Computed values

Mg5Rh (C2/m) | r2SCAN meta-GGA | real part of the dielectric constant at a wavelength of 633 nm -7.8 | absorptive part ε2 of the complex permittivity for 633 nm light 19
MgPd₅In₂ (I4/mmm, No. 139) | r2SCAN meta-GGA | real part of the dielectric constant at a wavelength of 633 nm -8.4 | absorptive part ε2 of the complex permittivity for 633 nm light 12
Y₂Ru₂Ga (Immm, No. 71) | r2SCAN meta-GGA | real part of the dielectric constant at a wavelength of 633 nm 2.5 | absorptive part ε2 of the complex permittivity for 633 nm light 16
WPd₂Pt₃ (P2/m, No. 10) | r2SCAN meta-GGA | real part of the dielectric constant at a wavelength of 633 nm -7.8 | absorptive part ε2 of the complex permittivity for 633 nm light 33
CaAg₂Ge (Cm, No. 8) | r2SCAN meta-GGA | real part of the dielectric constant at a wavelength of 633 nm 0.13 | absorptive part ε2 of the complex permittivity for 633 nm light 18
TiFeAl₂ (F-43m, No. 216) | r2SCAN meta-GGA | real part of the dielectric constant at a wavelength of 633 nm 2.8 | absorptive part ε2 of the complex permittivity for 633 nm light 24
Nb₁₃Ru₃ (Amm2, No. 38) | r2SCAN meta-GGA | real part of the dielectric constant at a wavelength of 633 nm -8.5 | absorptive part ε2 of the complex permittivity for 633 nm light 30
La2Au4SnBi (P-3m1) | r2SCAN meta-GGA | real part of the dielectric constant at a wavelength of 633 nm -4.4 | absorptive part ε2 of the complex permittivity for 633 nm light 18
YbPd₃B (Pm-3m, No. 221) | r2SCAN meta-GGA | real part of the dielectric constant at a wavelength of 633 nm 6.2 | absorptive part ε2 of the complex permittivity for 633 nm light 18
ScFeBC (P4/nmm) | r2SCAN meta-GGA | real part of the dielectric constant at a wavelength of 633 nm 3.2 | absorptive part ε2 of the complex permittivity for 633 nm light 17
SrSn₅ (Immm, No. 71) | r2SCAN meta-GGA | real part of the dielectric constant at a wavelength of 633 nm -21 | absorptive part ε2 of the complex permittivity for 633 nm light 21
SrScPd (P4/nmm) | r2SCAN meta-GGA | real part of the dielectric constant at a wavelength of 633 nm -7.7 | absorptive part ε2 of the complex permittivity for 633 nm light 14
SrPtGaAl₂ (I4mm, No. 107) | r2SCAN meta-GGA | real part of the dielectric constant at a wavelength of 633 nm -11 | absorptive part ε2 of the complex permittivity for 633 nm light 20
MgRu₂Al₂ (P4/mbm, No. 127) | r2SCAN meta-GGA | real part of the dielectric constant at a wavelength of 633 nm -0.69 | absorptive part ε2 of the complex permittivity for 633 nm light 15
ordered Sr₂Ga₀.₅Al₀.₅ (P4/mmm, No. 123) | r2SCAN meta-GGA | real part of the dielectric constant at a wavelength of 633 nm -7.7 | absorptive part ε2 of the complex permittivity for 633 nm light 8.2
Pd₆Si (Cmcm, No. 63) | r2SCAN meta-GGA | real part of the dielectric constant at a wavelength of 633 nm -7.8 | absorptive part ε2 of the complex permittivity for 633 nm light 21
Sr₂HfIrO₆ (Fm-3m, No. 225) | r2SCAN meta-GGA | real part of the dielectric constant at a wavelength of 633 nm 3.8 | absorptive part ε2 of the complex permittivity for 633 nm light 0.06
NiRuGaAl (F-43m) | r2SCAN meta-GGA | real part of the dielectric constant at a wavelength of 633 nm 1.6 | absorptive part ε2 of the complex permittivity for 633 nm light 17
Ba4HfNb9O18 (P4/mmm) | r2SCAN meta-GGA | real part of the dielectric constant at a wavelength of 633 nm 6.1 | absorptive part ε2 of the complex permittivity for 633 nm light 8.5
ScCoIn₅ (P4/mmm, No. 123) | r2SCAN meta-GGA | real part of the dielectric constant at a wavelength of 633 nm 6.3 | absorptive part ε2 of the complex permittivity for 633 nm light 37
La8IrAl2 (C2/m) | r2SCAN meta-GGA | real part of the dielectric constant at a wavelength of 633 nm -5.5 | absorptive part ε2 of the complex permittivity for 633 nm light 25
CrFeNi (I4mm, No. 107) | r2SCAN meta-GGA | real part of the dielectric constant at a wavelength of 633 nm -0.63 | absorptive part ε2 of the complex permittivity for 633 nm light 31
SrPtZn (Pnma, No. 62) | r2SCAN meta-GGA | real part of the dielectric constant at a wavelength of 633 nm 2.2 | absorptive part ε2 of the complex permittivity for 633 nm light 19
Ca₂AuSn₃ (Fmmm, No. 69) | r2SCAN meta-GGA | real part of the dielectric constant at a wavelength of 633 nm 8.7 | absorptive part ε2 of the complex permittivity for 633 nm light 27
CrFeAl (I4mm, No. 107) | r2SCAN meta-GGA | real part of the dielectric constant at a wavelength of 633 nm 9.3 | absorptive part ε2 of the complex permittivity for 633 nm light 26
Ba₂Pd₅In₄ (Fmmm, No. 69) | r2SCAN meta-GGA | real part of the dielectric constant at a wavelength of 633 nm -6.4 | absorptive part ε2 of the complex permittivity for 633 nm light 11
W₆Mo (R-3, No. 148) | r2SCAN meta-GGA | real part of the dielectric constant at a wavelength of 633 nm 5.9 | absorptive part ε2 of the complex permittivity for 633 nm light 26
ScPtZn₂ (Fm-3m, No. 225) | r2SCAN meta-GGA | real part of the dielectric constant at a wavelength of 633 nm 2.6 | absorptive part ε2 of the complex permittivity for 633 nm light 23
La₄SnGeTe₂ (P2/m, No. 10) | r²SCAN+rVV10 | real part of the dielectric constant at a wavelength of 633 nm 7.3 | absorptive part ε2 of the complex permittivity for 633 nm light 8.4
YRhGe (Cmcm, No. 63) | r2SCAN meta-GGA | real part of the dielectric constant at a wavelength of 633 nm 2.0 | absorptive part ε2 of the complex permittivity for 633 nm light 26
NbNiRuPt (Pmmm) | r2SCAN meta-GGA | real part of the dielectric constant at a wavelength of 633 nm 3.3 | absorptive part ε2 of the complex permittivity for 633 nm light 47
C₈H₇Cl₄N₂O₂ (P2₁/m, No. 11) | r²SCAN+rVV10 | real part of the dielectric constant at a wavelength of 633 nm 4.0 | absorptive part ε2 of the complex permittivity for 633 nm light 0.03